[HSE06 on r²SCAN geometries] InP (indium(III) phosphide) [F-43m], P vacancy at the P core of the 60° perfect dislocation, Burgers vector 1/2⟨110⟩, line along ⟨110⟩, glide plane (111), core structure: glide set, with a 5/7 ring and a single period, one defect per 16.7 Å of line (remark: not checked against measurements): most stable charge state (at the core, Fermi level 63% of the way up the gap) = 1 e, most stable charge state (in the bulk, Fermi level 63% of the way up the gap) = 1 e, transition level above the bulk valence band (+3/+1, in the bulk) = 0.28 eV, transition level above the bulk valence band (+1/-1, in the bulk) = 1.07 eV